Compound & Space group & Theory & Net moment [μB per atom] \\
\hline
YVFe$_{4}$ & F-43m & r2SCAN & 1.02 \\
LaAg$_{2}$O$_{4}$ & C2/c & r2SCAN & 0.00 \\
Gd$_{6}$CrSi$_{2}$S$_{14}$ & P1 & r2SCAN & 0.00 \\
TlMoH$_{2}$Br$_{8}$ & P-1 & r2SCAN+U+rVV10 & 0.08 \\
K$_{5}$PtO$_{2}$Te & P4/mmm & r2SCAN+rVV10 & 0.00 \\
Na$_{4}$LiPu$_{3}$O$_{12}$ & Im-3m & r2SCAN & 0.15 \\
CrMnCo$_{4}$ & C2/m & r2SCAN & 1.08 \\
Eu$_{4}$Cl$_{9}$ & C2/c & r2SCAN+rVV10 & 2.08 \\
ZnMnO$_{3}$ & Pnma & r2SCAN+U & 0.00 \\
antifluorite Li$_{5}$FeO$_{4}$ & - & r2SCAN+U & 0.00 \\
Ca$_{8}$Al$_{2}$Ge & Immm & r2SCAN & 0.14 \\
rubidium mercury uranium chloride RbHg2UCl6 & #164 & r2SCAN+rVV10 & 0.00 \\
V$_{10}$Ga$_{6}$C & P-31m & r2SCAN & 0.03 \\
Np$_{2}$TcIr$_{3}$P$_{4}$ & P-4m2 & r2SCAN & 0.00 \\
VCo$_{10}$B$_{3}$ & Fm-3m & r2SCAN & 0.77 \\
Ag3NiSb3S8 & R-3m & r2SCAN & 0.00 \\
Sr$_{2}$Cu(SeO$_{3}$)$_{2}$Cl$_{2}$ & P2$_{1}$/c & r2SCAN & 0.00 \\
KLiPdF$_{5}$ & C2/c & r2SCAN & 0.00 \\
Ta$_{3}$VRu & C2/m & r2SCAN & 0.00 \\
CsLaFeS$_{3}$ & P2$_{1}$/m & r2SCAN+rVV10 & 0.00 \\
TiV$_{4}$Ir$_{5}$ & Pmma & r2SCAN & 0.07 \\
Ra$_{2}$GdBiO$_{6}$ & R-3 & r2SCAN & 0.00 \\
La$_{6}$Mg$_{3}$N & R-3m & r2SCAN & 0.23 \\
K$_{3}$Li$_{2}$AuF$_{9}$ & C2/m & r2SCAN & 0.00 \\
Co$_{8}$RuS$_{8}$ & Fm-3m & r2SCAN & 0.00 \\
Li$_{4}$ZnNpO$_{6}$ & C2 & r2SCAN & 0.08 \\
HgFe$_{2}$Br$_{6}$Cl$_{2}$ & P-3 & r2SCAN+U+rVV10 & 0.00 \\
Sr$_{2}$FeAsO$_{6}$ & Fm-3m & r2SCAN+U & 0.00 \\
Ti$_{6}$RuGa$_{3}$ & P2$_{1}$/m & r2SCAN & 0.00 \\
V$_{6}$Rh$_{5}$Pt & Immm & r2SCAN & 0.00 \\
Ba$_{2}$Eu$_{2}$BiSbO & I4mm & r2SCAN+rVV10 & 2.00 \\
Cu3CoS4 & I-42m & r2SCAN & 0.20 \\